DFT results

HSE06 ΔSCF on r²SCAN+rVV10 geometries predicts that an In atom (bonded to 2 O of the surface) of the adsorbed product of the step O-H* + InCp → O-In* + CpH on hydroxylated wurtzite ZnO(0001), with 5.6 bridging OH per nm² (coverage 0.92 per nm²) (remark: not checked against measurements; the slab has an unscreened polarization field; the product may have lower forms) has a core-level In 3d5/2 binding-energy shift (relative to In bonded to 5 C in gaseous InCp) of -2.89 eV.

r²SCAN ΔSCF on r²SCAN+rVV10 geometries predicts that an In atom (in CH3In; bonded to C, and to 2 Si of the surface) of reacted InMe3 (split into CH3In (on Si) and 2 × CH3 (on Si)) on (2×2) adatom and rest-atom reconstruction of bare Si(111) (adsorbed at a surface density of 0.65 × 10¹⁴ per cm²) (remark: not checked against measurements; the real surface's full reconstruction is left out; other products may be lower) has a BE(In 3d5/2) − BE(In 3d5/2, In bonded to 3 C in gaseous InMe3) of -1.87 eV, an initial-state contribution to the In 3d5/2 core-level shift relative to In bonded to 3 C in gaseous InMe3 of 0.78 eV and a ΔBE_FS of In 3d5/2 relative to In bonded to 3 C in gaseous TMIn of -2.65 eV.

PBEsol ΔSCF on r²SCAN+rVV10 geometries predicts that a surface In atom (bonded to 2 P, and to F and Cl of the adsorbate; 0.7 Å below the adsorbate-free surface's top heavy atom) beside reacted ClF3 (split into Cl (on In and P), 2 × F (on In) and F (on P)) on InP(110) (clean surface) (adsorbed at a surface density of 0.68 × 10¹⁴ per cm²) (remark: its lab check passed, but had no case like this; other products may be lower) has an In 3d5/2 core-level shift with respect to the substrate line of 0.59 eV.

r²SCAN ΔSCF on r²SCAN+rVV10 geometries predicts that an In atom (bonded to 2 C and O, and to O of the surface) of intact adsorbed InMe2(OiPr) on (101) surface of α-cristobalite SiO2 with a single-silanol density of 4.9 nm⁻² (adsorbed at a surface density of 0.61 × 10¹⁴ per cm²) (remark: not checked against measurements; at best metastable, as a reacted form is lower) has a core-level In 3d5/2 binding-energy shift (relative to In bonded to O and 2 C in gaseous InMe2(OiPr)) of -0.11 eV, an initial-state part of the In 3d5/2 shift (relative to In bonded to O and 2 C in gaseous InMe2(OiPr)) of 0.53 eV and a final-state (screening) part of the In 3d5/2 shift (relative to In bonded to O and 2 C in gaseous InMe2(OiPr)) of -0.64 eV.

PBEsol ΔSCF on r²SCAN+rVV10 geometries predicts that a surface In atom (bonded to 5 O, and to F of the adsorbate; 1.4 Å below the adsorbate-free surface's top heavy atom; one of 2 alike) beside reacted MoF6 (split into F5MoO (with O from the slab, on In) and F (on In)) on bixbyite (Ia-3) In2O3 with a hydroxylated (111) face carrying bridging OH at an areal density of 3.4 nm⁻² (adsorbed at a surface density of 0.56 × 10¹⁴ per cm²) (remark: its lab check passed, but had no case like this; other products may be lower) has an In 3d5/2 core-level shift with respect to the substrate line of 0.48 eV.

PBEsol ΔSCF on r²SCAN+rVV10 geometries gives an In atom (in CH3In; bonded to C, and to 2 Ti of the surface) of the adsorbed product of the step InMe2* → InMe* + Me* (earlier: InMe3 dissociates at its bond to Me) on bare TiN(100) (coverage 0.86 per nm²) (remark: not checked against measurements; the program warned about the relaxation's electronic state; the product may have lower forms) a work-function-corrected In 3d5/2 core-level shift relative to In bonded to 3 C in gaseous InMe3 (adsorbate-free surface Φ added) of -3.12 eV.